Mg4CdZnS6 in P2/m, at 8 GPa by r²SCAN+D4 → conduction-band effective mass 0.33 m_e